{"compound": "CuFO3V", "space_group": "P-1", "method": "r2SCAN", "electron density-of-states effective mass [m_e]": 7.4, "conduction band effective density of states N_c at 300 K [per cm³]": 5e+20, "CB1–CB2 separation within the CBM spin channel [eV]": 0.70, "hole effective mass m_h* [m_e]": 4.8, "effective hole mass for density of states calculations [m_e]": 15, "effective density of states in the valence band at 300 K [per cm³]": 1.4e+21}
{"compound": "K2CeReO6", "space_group": "P4mm", "method": "r2SCAN+U", "electron density-of-states effective mass [m_e]": 8.3, "conduction band effective density of states N_c at 300 K [per cm³]": 6e+20, "CB1–CB2 separation within the CBM spin channel [eV]": 0.34, "hole effective mass m_h* [m_e]": 1.0, "effective hole mass for density of states calculations [m_e]": 1.7, "effective density of states in the valence band at 300 K [per cm³]": 5.8e+19}
{"compound": "BFeH2O10P2Sr", "space_group": "C2/c", "method": "r2SCAN+U", "electron density-of-states effective mass [m_e]": 34, "conduction band effective density of states N_c at 300 K [per cm³]": 5e+21, "CB1–CB2 separation within the CBM spin channel [eV]": 0.04, "hole effective mass m_h* [m_e]": 6.6, "effective hole mass for density of states calculations [m_e]": 8.5, "effective density of states in the valence band at 300 K [per cm³]": 6.2e+20}
{"compound": "Te3Br", "space_group": "P-1", "method": "r2SCAN+rVV10", "electron density-of-states effective mass [m_e]": 1.5, "conduction band effective density of states N_c at 300 K [per cm³]": 4.4e+19, "E_CB2 − E_CB1 [eV]": 0.35, "hole effective mass m_h* [m_e]": 0.37, "effective hole mass for density of states calculations [m_e]": 0.79, "effective density of states in the valence band at 300 K [per cm³]": 1.7e+19}
{"compound": "F9Fe3Tl", "space_group": "Amm2", "method": "r2SCAN+U", "electron density-of-states effective mass [m_e]": 31, "conduction band effective density of states N_c at 300 K [per cm³]": 4.4e+21, "CB1–CB2 separation within the CBM spin channel [eV]": 0.00, "effective hole mass for density of states calculations [m_e]": 33, "effective density of states in the valence band at 300 K [per cm³]": 4.8e+21, "valence-band separation E_v1 − E_v2 within the VBM spin channel [eV]": 2.02}
{"compound": "CsSe4Tl2V", "space_group": "I-42m", "method": "r2SCAN+rVV10", "electron density-of-states effective mass [m_e]": 5.5, "conduction band effective density of states N_c at 300 K [per cm³]": 3.3e+20, "E_CB2 − E_CB1 [eV]": 0.00, "hole effective mass m_h* [m_e]": 1.0, "effective hole mass for density of states calculations [m_e]": 2.2, "effective density of states in the valence band at 300 K [per cm³]": 8e+19}
{"compound": "BiSbSr2Zn", "space_group": "Cmc21", "method": "r2SCAN+rVV10", "electron density-of-states effective mass [m_e]": 0.11, "conduction band effective density of states N_c at 300 K [per cm³]": 9.5e+17, "E_CB2 − E_CB1 [eV]": 0.59, "hole effective mass m_h* [m_e]": 0.42, "effective hole mass for density of states calculations [m_e]": 0.62, "effective density of states in the valence band at 300 K [per cm³]": 1.2e+19}
{"compound": "SnSb2F8", "space_group": "C2/m", "method": "r2SCAN+rVV10", "electron density-of-states effective mass [m_e]": 1.9, "conduction band effective density of states N_c at 300 K [per cm³]": 6.8e+19, "E_CB2 − E_CB1 [eV]": 1.38, "hole effective mass m_h* [m_e]": 3.1, "effective hole mass for density of states calculations [m_e]": 5.5, "effective density of states in the valence band at 300 K [per cm³]": 3.2e+20}
{"compound": "AlCaO4Y", "space_group": "I4mm", "method": "r2SCAN", "electron density-of-states effective mass [m_e]": 0.60, "conduction band effective density of states N_c at 300 K [per cm³]": 1.2e+19, "E_CB2 − E_CB1 [eV]": 1.47, "hole effective mass m_h* [m_e]": 1.2, "effective hole mass for density of states calculations [m_e]": 3.2, "effective density of states in the valence band at 300 K [per cm³]": 1.4e+20}
{"compound": "Eu2HoTaO6", "space_group": "P21/c", "method": "r2SCAN", "electron density-of-states effective mass [m_e]": 1.2, "conduction band effective density of states N_c at 300 K [per cm³]": 3.2e+19, "CB1–CB2 separation within the CBM spin channel [eV]": 0.02, "effective hole mass for density of states calculations [m_e]": 50, "effective density of states in the valence band at 300 K [per cm³]": 8.9e+21, "valence-band separation E_v1 − E_v2 within the VBM spin channel [eV]": 0.00}
{"compound": "Cu2Se2SiTe2Zn", "space_group": "Fmm2", "method": "r2SCAN", "electron density-of-states effective mass [m_e]": 0.25, "conduction band effective density of states N_c at 300 K [per cm³]": 3.2e+18, "E_CB2 − E_CB1 [eV]": 1.51, "hole effective mass m_h* [m_e]": 0.41, "effective hole mass for density of states calculations [m_e]": 0.86, "effective density of states in the valence band at 300 K [per cm³]": 2e+19}
{"compound": "AlCoFeO4", "space_group": "P41", "method": "r2SCAN+U", "electron density-of-states effective mass [m_e]": 13, "conduction band effective density of states N_c at 300 K [per cm³]": 1.2e+21, "CB1–CB2 separation within the CBM spin channel [eV]": 0.00, "energy distance to the bottom of the conduction band of opposite spin [eV]": 1.94, "hole effective mass m_h* [m_e]": 6.2, "effective hole mass for density of states calculations [m_e]": 6.1}
{"compound": "BiBr2O2Y", "space_group": "P4mm", "method": "r2SCAN+rVV10", "electron density-of-states effective mass [m_e]": 0.31, "conduction band effective density of states N_c at 300 K [per cm³]": 4.3e+18, "E_CB2 − E_CB1 [eV]": 1.90, "hole effective mass m_h* [m_e]": 1.6, "effective hole mass for density of states calculations [m_e]": 6.8, "effective density of states in the valence band at 300 K [per cm³]": 4.5e+20}
{"compound": "C16H14F6N4O6S2Te2", "space_group": "P-1", "method": "r2SCAN+rVV10", "electron density-of-states effective mass [m_e]": 7.1, "conduction band effective density of states N_c at 300 K [per cm³]": 4.8e+20, "E_CB2 − E_CB1 [eV]": 0.52, "hole effective mass m_h* [m_e]": 4.7, "effective hole mass for density of states calculations [m_e]": 4.6, "effective density of states in the valence band at 300 K [per cm³]": 2.5e+20}
{"compound": "Cl6CrKSr", "space_group": "P-31c", "method": "r2SCAN+U+rVV10", "electron density-of-states effective mass [m_e]": 15, "conduction band effective density of states N_c at 300 K [per cm³]": 1.5e+21, "CB1–CB2 separation within the CBM spin channel [eV]": 0.00, "energy distance to the bottom of the conduction band of opposite spin [eV]": 1.31, "hole effective mass m_h* [m_e]": 8.3, "effective hole mass for density of states calculations [m_e]": 10}
{"compound": "Ca2O6VW", "space_group": "P21/c", "method": "r2SCAN+U", "electron density-of-states effective mass [m_e]": 3.0, "conduction band effective density of states N_c at 300 K [per cm³]": 1.3e+20, "CB1–CB2 separation within the CBM spin channel [eV]": 0.15, "hole effective mass m_h* [m_e]": 5.4, "effective hole mass for density of states calculations [m_e]": 7.0, "effective density of states in the valence band at 300 K [per cm³]": 4.7e+20}